First-principles data

When MgTe (P63mc) is measured, the band gap is 3.49 eV (β, wurtzite, direct).
Task: estimate the r²SCAN+rVV10 result for wurtzite magnesium telluride (P6_3mc).
Answer: calculated smallest valence-to-conduction band separation at the same k-point 3.16 eV and calculated band-gap energy (incl. SOC) 2.90 eV

Q: What does DFT (r2SCAN) give for orthorhombic Al2Mo3O12 (aluminum molybdate) (Pbcn)?
A: The calculated smallest valence-to-conduction band separation at the same k-point is 4.27 eV.

Q: What does r²SCAN+rVV10 give for orthorhombic LaTlGeSe4 (Pbca)?
A: The calculated smallest valence-to-conduction band separation at the same k-point is 1.76 eV and the calculated band-gap energy (incl. SOC) is 1.48 eV.

Task: estimate the r²SCAN+rVV10 result for Pu(HF2)F3 (C2/c).
Answer: calculated smallest valence-to-conduction band separation at the same k-point 1.50 eV and calculated band-gap energy (incl. SOC) 1.45 eV